First-principles data

[HSE] O4SiTi (space group #82): computed least direct gap = 6.11 eV
[HSE] BF2O3P (space group #9): computed least direct gap = 9.00 eV
[HSE06+D3] GeTe (space group P63mc): computed least direct gap = 1.45 eV, computed band gap with spin-orbit coupling = 0.53 eV, density = 4.82 g/cm³, energy above competing phases = 186 meV/atom; vs lab value: GeTe (R3m): optical gap 0.8 eV (crystalline, approximate absorption edge, probably Burstein-shifted above the true gap); GeTe (rhombohedral, R3m): density 6.19 g/cm³
[PBE0] AuBr3Cs perovskite (space group #139): computed least direct gap = 2.22 eV, density = 5.09 g/cm³; vs lab value: optical gap 1.6 eV (distorted perovskite, optical reflectivity)
[HSE] Na3TcO2N2 (space group Fmm2): computed least direct gap = 3.48 eV
[r2SCAN+rVV10] OsSb2Te (space group #14): computed least direct gap = 0.52 eV
[HSE] NaO2Sb (space group #15): computed least direct gap = 2.72 eV, density = 4.47 g/cm³
[HSE] Cs2BiCuBr6 (space group Fm-3m): computed least direct gap = 2.80 eV
[HSE] Rb3BaSbTe (space group P-6m2): computed least direct gap = 1.52 eV
[HSE] ordered Sr2AsBr0.5Cl0.5 (space group #10): computed least direct gap = 2.01 eV
[HSE] HoKO6Ti2 (space group #65) (remark: 4f levels left out): computed least direct gap = 3.69 eV
[HSE] Na4O5W (space group #2): computed least direct gap = 5.07 eV
[HSE] Cl6O3W2 (space group #35): computed least direct gap = 2.95 eV
[HSE] NaSrP (space group P-62m): computed least direct gap = 2.00 eV, density = 3.10 g/cm³, energy above competing phases = -74 meV/atom
[HSE] Hg2SnSe4 (space group Pc): computed least direct gap = 1.13 eV, density = 6.73 g/cm³, energy above competing phases = 0 meV/atom; vs lab value: Hg2SnSe4 (thiogallate (defect chalcopyrite), I-4): density 7.03 g/cm³ (directly measured density)
[HSE] Hg2O5Si2 (space group #1): computed least direct gap = 4.60 eV, density = 5.25 g/cm³
[HSE06+D3] Sc2Se3 (space group #12): computed least direct gap = 2.06 eV, density = 4.78 g/cm³, energy above competing phases = -105 meV/atom; vs lab value: Sc2Se3 (Fddd): band gap 2.13 eV; Sc2Se3 (Sc2S3 type, orthorhombic, Fddd): density 4.55 g/cm³ (298 K)
[HSE] Br2N2O4 (space group #2): computed least direct gap = 3.09 eV
[HSE] BaMg2P2 (space group #164): computed least direct gap = 2.50 eV
[HSE] ordered Cs0.5Rb0.5Br3 (space group #11): computed least direct gap = 3.37 eV
[HSE] Br2Cl2Pb (space group #12): computed least direct gap = 3.09 eV
[r²SCAN] Cs3Tl4Ca2Cl11 (space group Imm2): computed least direct gap = 3.71 eV, computed band gap with spin-orbit coupling = 3.23 eV
[r2SCAN+D4] HfNbS6 (space group #6): computed least direct gap = 0.78 eV
[HSE] O3SbY (space group #14): computed least direct gap = 3.12 eV